non-crystalline InGaZnO4, nearest metal to an H on metal at an O vacancy holding one H (charge -1; with two electrons trapped on metals); HSE06 ΔSCF on r2SCAN geometries (remark: not checked against measurements; a learned potential made the glass; some sites may ionize in a larger cell; some sites include a lasting rearrangement of the glass; most sites are probably less stable than at charge +1); Zn 2p binding energy shift scatter (1σ, 15 sites where the selected atom is Zn): 0.20 eV